formula & symmetry & case & theory & remark & result \\
\hline
GeSi3O8 & Immm & +3% shear strain between [010] and [001] & DFT (PBE) & - & effective mass of electrons 0.39 m_0 \\
molybdenum disulfide & - & 2D sheet, biaxially strained in plane by -2.4% & GFN1-xTB (tight binding) & - & energy difference ΔE with respect to the unstrained lattice 12.63 meV per atom; mean normal membrane stress (tension positive) -2.844 N/m \\
AlInSbAs & Pmm2 & - & WC & without LO-TO splitting & maximum zone-center phonon frequency (no LO-TO splitting) 325 1/cm \\
GeSi$_2$O$_6$ & C2 & biaxially strained by +1% in the (100) plane & DFT (PBE) & doubtful & directional harmonic mean hole mass ⟨1/m$_h$*⟩⁻¹ 3.614 m_0 \\